First-principles data

According to rev-vdW-DF2, CH3N(CH3)CH2CN(CH3)CH3 on Al/Ni-terminated NiAl(110) has a q_Bader(ads) of -1.21 e, an adsorbate-induced work function change, one adsorbate per 0.94 nm² of -1.60 eV and a maximum harmonic vibrational wavenumber of the adsorbate of 3035 1/cm.

According to r²SCAN+rVV10, (2,4-dimethylpentadienyl)(ethylcyclopentadienyl)ruthenium adsorbed on TiN(111), with a full layer of O in the places of the next N (molecularly adsorbed at 1.08 per nm²) (remark: an idealized termination; a bond of the surface opens) has a total Bader charge summed over the adsorbate atoms, net of nuclear charge of 0.27 e and a work function shift upon adsorption of -3.59 eV.